DFT results

Task: estimate the WC result for a neutral vacant Si site (Va(Si)) (site 2 of 3) in La₂Rh₃AlSi₄ [P4̄m2, tetragonal] (simulation box of 30 atoms) (remark: doubtful: the average over energy may be far from the value at the Fermi level itself, and can even change the other way).
Answer: DOS within ~0.4 eV of E_F 0.574 states/eV per atom

Q: What does rVV10 give for Sn-site Ga (Ga(Sn)) (site 2 of 2) in NbMoSn₂S₈ [Pmm2, orthorhombic] (on 1 of 4 sublattice sites)?
A: The DOS within ~0.4 eV of E_F is 0.584 states/eV per atom.

Q: What does HSE06 give for a neutral vacant Fe site (Va(Fe)) in Mn₅FeGe₃ [P6₃/mcm, hexagonal] (simulation box of 36 atoms)?
A: The DOS within ~0.4 eV of E_F is 0.385 states/eV per atom, the spin polarization around the Fermi energy is -29.91 %, the net μ_spin per cell is 81.2 μB and the highest spin magnetic moment among all atomic sites is 3.865 μB.

Q: What does AM05 give for TiTaVNbO₈ [Pmm2, orthorhombic]?
A: The DOS within ~0.4 eV of E_F is 0.401 states/eV per atom, the spin polarization around the Fermi energy is 29.55 % and the highest spin magnetic moment among all atomic sites is 1.242 μB.

Q: What does r²SCAN give for S substituting for Se in Sc3Bi2Se [C2/m] (1 in 6)?
A: The DOS within ~0.4 eV of E_F is 0.441 states/eV per atom.

Q: What does r²SCAN+rVV10 give for neutral Zn on the Sn site (Zn(Sn)) (site 1 of 3) in Ca₂AgZn₃Sn₄ [P4̄m2, tetragonal] (simulation box of 30 atoms)?
A: The DOS within ~0.4 eV of E_F is 0.274 states/eV per atom.

Q: What does MS0 give for a neutral vacant Pt site (Va(Pt)) (next to 4 Ge) in NbPtGe [P2₁/m, monoclinic] (simulation box of 36 atoms)?
A: The DOS within ~0.4 eV of E_F is 0.538 states/eV per atom.

Task: estimate the PBEsol result for BaMg₄In₈ [C2/m, monoclinic].
Answer: DOS within ~0.4 eV of E_F 0.399 states/eV per atom